r2SCAN+rVV10 run on a-AlN, one Ar atom, at one cell's bottleneck, in a ring of 6 Al and 6 N atoms, centred 1.91 Å from the nearest atom of the undisturbed glass, closest contact Ar to Al 2.25 Å (remark: not checked against measurements; a learned potential made the glass; bonds of the glass change; a lower path may be missing; counted from a lower form of the glass) finished: energy barrier for diffusion along the easiest path through the glass (highest point minus lowest-energy site) = 4.39 eV
r2SCAN+rVV10 run on unsupported (111) nanosheet of 5 cation layers taken from the cubic P-43m polymorph of HfO2, bare, held to its symmetry (remark: this method missed its lab check; keeps its phase only while its symmetry is held) finished: relaxation of the metal-layer spacing d_1,2 compared with the bulk crystal (first layer on the side with the higher vacuum energy level) = -1.7 %, relaxation of the metal-layer spacing d_2,3 compared with the bulk crystal (first layer on the side with the higher vacuum energy level) = 0.1 %, relaxation of the metal-layer spacing d_3,4 compared with the bulk crystal (first layer on the side with the higher vacuum energy level) = 0.0 %, relaxation of the metal-layer spacing d_4,5 compared with the bulk crystal (first layer on the side with the higher vacuum energy level) = -1.8 %
HSE06 (relaxed in HSE06) + transition-state theory with r2SCAN prefactors run on interstitial H in amorphous In-Ga-Zn-O with an In:Ga:Zn atomic ratio of 5:1:3, 168-atom sample no. 6 (remark: a learned potential made the glass; the activation energy is too high, to judge by measurements) finished: Ea from an Arrhenius fit of the defect diffusivity over 100–400 °C, charge state +1 = 1.33 eV, log10 of the diffusion prefactor in cm²/s (charge +1, 100 to 400 °C) = -0.9
rev-vdW-DF2 run on reaction Rh(CH2CHCHCH2)(Cp)* + O* → Rh(cyclo[CCHCHCHCH])(CH2CHCHCH2)* + OH* on Rh(111) finished: carbon-hydrogen distance in the activated complex (bond being broken) = 1.38 angstrom, H-O bond length in the transition state (forming bond) = 1.34 angstrom, magnitude of the TS imaginary frequency with the slab atoms held fixed = 1606 1/cm, total net Bader charge of the adsorbed species in the TS geometry = -0.67 e, zero-point energy contribution to the forward activation barrier = -0.16 eV
r2SCAN+rVV10 run on ZrO2:(In,Nb) in the polar Pca2₁ phase, on 3.12% and 3.12% of cation sites respectively, stress-free, one quasi-random Zr30InNbO64 cell, uniform polarization reversal with the polar and spacer layers swapping roles finished: average anion displacement relative to the cations = 0.573 angstrom, effective charge of an anion over its travel = -1.97 e
optB88-vdW//rev-vdW-DF2 run on adsorbed CH3OH on a ruthenium (10-15) surface already covered with 1.8 ethylbenzene molecules per square nanometer, 1.69 nm² cell, PhEt: ethylbenzene (remark: the same calculation in rev-vdW-DF2 missed its lab check on clean surfaces; the clean surface's cell may differ in width) finished: change in adsorption energy relative to the clean surface (positive = weaker binding) = 0.33 eV
r2SCAN+rVV10 run on amorphous SiO2 with 4.1 OH/nm², reaction O-[C3H9Si]* + MoOF4 → O-MoOF3* + [C3H9Si]F at a full inhibitor layer of (dimethylamino)trimethylsilane (bound by SiMe3(NMe2) + H* → SiC3H9* + C2H7N; 2.8 per nm²), 1.45 nm² cell (remark: an unconfirmed saddle; one patch of a glass that a learned potential made; the slab has a lower form) finished: reacting Si-F distance at the transition state = 1.94 angstrom, reacting Mo-O distance at the transition state = 2.00 angstrom, reacting Si-O distance at the transition state = 2.14 angstrom, reacting Mo-F distance at the transition state = 2.06 angstrom
r2SCAN+rVV10 run on pseudomorphic Ag on bare cubic TaN(100) finished: biaxial misfit strain relative to the film's own fcc (100) plane (tensile positive) = 7.6 %, biaxial strain ε vs. bcc (100) at equal volume per atom (tensile > 0) = -4.1 %
r2SCAN run on elemental silicon (Fd-3m), periodically ordered alloy containing 1 Sn_Si per 16 Si lattice sites, neutral Si15Sn cell of symmetry F-43m, in shear on (111) along [11-2], other stresses relaxed finished: separation of the silicon–tin neighbours most extended by the load when sheared to 38.5% strain = 2.640 angstrom, separation of the silicon–tin neighbours most extended by the load when sheared to 40.2% strain = 2.658 angstrom, separation of the silicon–tin neighbours most extended by the load when sheared to 42% strain = 2.686 angstrom
HSE06 (partly with r2SCAN force constants) + T-matrix and Boltzmann transport run on 4H-carborundum, Sn(Si) defect, 4H polytype, hexagonal (h) Si site, neutral, 1e20 defects/cm³ (remark: the same calculation in r2SCAN missed its lab check; from a small supercell, whose images affect the defect strongly) finished: ⟨τph-def⁻¹⟩ at 2 THz (IFC perturbation only) = 0.016 ns⁻¹, ⟨τph-def⁻¹⟩ at 3 THz (IFC perturbation only) = 0.10 ns⁻¹, ⟨τph-def⁻¹⟩ at 4 THz (IFC perturbation only) = 0.43 ns⁻¹, ⟨τph-def⁻¹⟩ at 6 THz (IFC perturbation only) = 5.0 ns⁻¹, ⟨τph-def⁻¹⟩ at 8 THz (IFC perturbation only) = 46 ns⁻¹, ⟨τph-def⁻¹⟩ at 12 THz (IFC perturbation only) = 23 ns⁻¹
r2SCAN run on amorphous InGaZnO4 (cooled at 3 K/ps), Zn atom (bonded to 4 O; 3.20 Å from the defect) at an O vacancy holding one H (charge +1; as H on metal; the missing O was bonded to 2 In and 1 Ga; nearest metals Ga at 1.8 Å, In at 2.0 Å, In at 2.4 Å, Zn at 3.2 Å and Zn at 3.3 Å) (remark: not checked against measurements; a learned potential made the glass; without the cell's charged background, about 0.2 eV higher per unit of positive charge; with the core hole its sign may differ) finished: initial-state zinc 1s core-electron binding energy minus its mean value in the film without defects = 0.07 eV, Zn 1s binding energy shift in the initial-state approximation, relative to the same atom without the defect = 0.01 eV
r2SCAN on r2SCAN+rVV10 geometries run on pristine RuAl(110), C atom (in C11H22HfN3; bonded to H and 2 C, and to Al and Ru of the surface) of reacted HfCp(NMe2)3 (split into C11H22HfN3 (on Al and Ru) and H (on Ru)), coverage 1.00 per nm² (remark: other products may be lower) finished: Bader atomic charge q(C) in the electronic ground state = -0.42 e, final-state partial charge on C from Bader analysis, including the charge of the core hole = -1.28 e, Bader electron gain ΔN of the adsorbate in response to core ionization (overestimates the transferred charge) = 0.76
r2SCAN+rVV10 run on clean W(110), C atom (in C2H6Si; bonded to 3 H and Si, and to W of the surface) of the adsorbed product of the step SiMe3* → SiMe2* + Me* (earlier: SiMe3(NMe2) dissociates at its bond to NMe2), coverage 0.88 per nm² (remark: the product may have lower forms) finished: shortest C–H bond length = 1.09 angstrom, length of the longest carbon–hydrogen bond = 1.11 angstrom, interatomic distance between bonded C and Si atoms = 1.93 angstrom, adsorbate–surface C–W bond length = 2.69 angstrom, z coordinate relative to the highest non-hydrogen atom of the slab without adsorbate = 2.7 angstrom
HSE06 run on YAl3N4 (Cm), W(Al) defect, an ordered alloy, on the 2a site with 4 N neighbours at a mean 1.96 Å finished: distance between W and its nearest neighbor N in the +3 charge state = 1.85 angstrom, tungsten displacement from the lattice site in the +3 charge state = 0.08 angstrom, distance between W and its nearest neighbor N in the +2 charge state = 1.86 angstrom, tungsten displacement from the lattice site in the +2 charge state = 0.05 angstrom, distance between W and its nearest neighbor N in the +1 charge state = 1.94 angstrom, tungsten displacement from the lattice site in the +1 charge state = 0.15 angstrom
ωB97M-V/SMD//B3LYP-D4 run on the aqueous cleavage of the Si-O bond of Si(OSiH3)(OH)2-OSiH3 (a cluster model of SiO2) by HF with acetic acid, 3 further explicit waters, etchant at 1 mol/L, its parts already together, associative path (remark: this method missed its lab check) finished: gas-phase electronic energy component of the Gibbs free energy of activation at 25 °C = -29.0 kJ/mol, solvation part of ΔG_act (continuum model, T = 25 °C) = 3.3 kJ/mol, ZPE correction to the activation free energy at 25 °C = 14.5 kJ/mol, thermal contribution to the activation enthalpy (excluding zero-point energy) at 25 °C = -5.1 kJ/mol, ΔG‡ − ΔH‡ at 25 °C (entropic term, −TΔS‡) = 70.6 kJ/mol
HSE06 on r2SCAN+rVV10 geometries run on B-substituted GaN in the layered hexagonal phase, kept flat, with B at 4.17% cation-site occupancy, clamped to the wurtzite phase's (0001) plane at +3% biaxial strain, one quasi-random Ga46B2N48 cell (remark: not checked against measurements) finished: relative energy (wurtzite film = 0) = 423.4 meV per formula unit
r2SCAN run on magnesium monoxide, O(i) defect, charge 0 finished: Bader charge of one O atom 0.0 Å from the defect center = -0.85 e, Bader charge of one O atom 1.4 Å from the defect center = -0.85 e, ⟨q_Bader⟩ over 3 Mg atoms at 1.9 Å from the defect centre = 1.66 e, ⟨q_Bader⟩ over 3 O atoms at 2.5 Å from the defect centre = -1.66 e, ⟨q_Bader⟩ over 3 Mg atoms at 2.7 Å from the defect centre = 1.66 e, Bader charge of one Mg atom 2.9 Å from the defect center = 1.67 e
ωB97M-V//ωB97X-D3(BJ) run on dissociative electron capture by gaseous SnH(SiH3) to form the SnH⁻ anion and neutral SiH3 (remark: not checked against measurements) finished: Eth (thermochemical, 0 K) = 1.11 eV
r2SCAN+rVV10 run on a-SiBCN (8 at.% H, Si28B24N54C8H10 supercell), reaction Si-N + H2O → Si-OH + H-N of one molecule with one Si-N bond, at one 1.71 Å bond picked as typical, with the attacked Si bonded to 3 N and 1 C, and the leaving N to 1 H and 2 Si at angles of 114° and 128° to the bond (remark: the glass is a bond-switching model; this glass's gap and easiest reactions may be those of defects) finished: computed band gap Eg at Γ of the pristine host (no molecule present) = 2.25 eV, computed cell bandgap at the Γ point with the molecule adjacent, prior to reaction = 2.26 eV
r2SCAN+rVV10 run on polar Pca2_1 Hf0.5Zr0.5O2(001) slab between the (110) faces of two tungsten electrodes shorted together, 8 cation planes thick, ordered alloy, bcc W strained to fit the film, abrupt single-domain model, polarization counted from cubic fluorite, with 1/6 O added for each outermost cation at its top interface, polarized away from the top interface, at the interface that the polarization points away from (remark: not checked against measurements) finished: vertical distance between the outermost film cations and the electrode's surface plane = 2.91 angstrom, first-layer buckling of the electrode = 0.23 angstrom, QTAIM charge per unit area on the closer half of the electrode = 4.33 e/nm², average Bader charge per O atom in the film's outermost O layer = -1.24 e, signed distance from the film's outermost cation plane to its outermost oxygen atom (outward positive) = 1.70 angstrom
transition-state theory on r2SCAN+rVV10 run on carbon-doped oxide (SiCOH) with one CH3 per Si (amorphous Si22C22O33H66 model), reaction Si-CH3 + NH3 → Si-NH2 + CH4 of one molecule with one Si-CH3 bond, at one 1.84 Å bond picked for a low product, with the attacked Si bonded to 3 O and 1 C, and the leaving C to 3 H and 1 Si at angles of 110°, 112° and 112° to the bond (remark: not checked against measurements; the glass is a bond-switching model; no tunnelling or back reaction) finished: common logarithm of the preexponential factor A in s⁻¹ (T = 900 °C, zero-point contribution included) = 12.4
B2GP-PLYP-D3(BJ)//ωB97X-D3(BJ) run on gaseous NiBr(NH2)⁺, doublet, cation of: amidobromonickel (remark: a ground state's spin is unsure) finished: relative electronic energy of the quartet state (doublet = 0) = 0.00 eV
HSE06 on r2SCAN geometries run on amorphous In-Ga-Zn-O (In:Ga:Zn = 1:2:1), Ga atom (neighbours O at 1.88, 1.91 and 1.96 Å; nearest metal Zn at 2.94 Å; 1.93 Å from the defect) with the most spin in its sphere at an O vacancy (charge +1; the missing O was bonded to 1 In, 1 Ga and 1 Zn; nearest metals Ga at 1.9 Å, Zn at 2.0 Å, In at 2.9 Å, Ga at 3.1 Å and Ga at 3.2 Å) (remark: not checked against measurements; a learned potential made the glass; this method's Ga and In couplings were 30 to 70% too small in two measured radicals; the isotropic part lacks core polarization; this form is never the stable one in HSE06) finished: a_iso for ⁶⁹Ga = 2384 MHz, smallest-magnitude ⁶⁹Ga A-tensor principal value = 2312 MHz, gallium-69 principal hyperfine parameter A of intermediate magnitude = 2313 MHz, principal ⁶⁹Ga hyperfine coupling constant of largest magnitude = 2525 MHz
transition-state theory on optB88-vdW//r2SCAN+rVV10 (no better than guessing on published processes) run on Cu2O(100) with 5.6 bridging OH per nm² (a model of copper's native oxide) versus amorphous SiO2 with 4.1 OH per nm², initial uptake of tricarbonyl(trimethylenemethane)ruthenium after the inhibitor ethanol (100 Pa; a layer with a one-molecule gap in each cell wherever it stays), precursor at 10 Pa (remark: r2SCAN+rVV10 missed its lab check on sticking probabilities; first steps on ideal surfaces, not a film's selectivity; one patch of a glass that a learned potential made; the limits are for a further step that takes 1 s or no time; the reference surface relaxed to a lower form; the slab has a lower form; this approach missed its lab check on selectivity; uptake on oxidised Cu may be too low) finished: log₁₀ of uptake rate on oxidized Cu over SiO2 (lower limit, 150 °C) = -22.3, log₁₀ of uptake rate on oxidized Cu over SiO2 (lower limit, 250 °C) = -18.7, log₁₀ of uptake rate on oxidized Cu over SiO2 (lower limit, 350 °C) = -15.6, log10 of the oxidized-Cu/SiO2 uptake rate ratio, upper limit, at 150 °C = -16.8, log10 of the oxidized-Cu/SiO2 uptake rate ratio, upper limit, at 250 °C = -11.3, log10 of the oxidized-Cu/SiO2 uptake rate ratio, upper limit, at 350 °C = -7.3